Crystal & Symmetry & Method & Shear modulus [GPa] & Young's modulus [GPa] \\
\hline
hafnium carbide (Hf2C) & P-3m1 & r²SCAN & 65 & 171 \\
intermetallic SrAuGa & P213 & r²SCAN & 12 & 33 \\
Y2PbTe & I41/amd & r2SCAN+rVV10 & 36 & 91 \\
intermetallic Sc4NiBi2 & I4/mcm & r²SCAN & 37 & 91 \\
SrAl2S4 & Cccm & r2SCAN+rVV10 & 27 & 67 \\
strontium rhodium antimonide (SrRh4Sb2) & P42/mnm & r2SCAN+rVV10 & 58 & 154 \\
AlSe & R3m & r2SCAN+rVV10 & 19 & 47 \\
Ba3Pt4Bi4 & Imm2 & r2SCAN+rVV10 & 17 & 48 \\
intermetallic AcMg2Cu & Cmcm & r²SCAN & 25 & 62 \\
monoclinic Li2ZrO3 & C2/c & r²SCAN & 59 & 150 \\
calcium indium oxide (CaIn2O4) & Fd-3m & r²SCAN & 41 & 112 \\
intermetallic YPdAg & Pnma & r2SCAN+rVV10 & 30 & 82 \\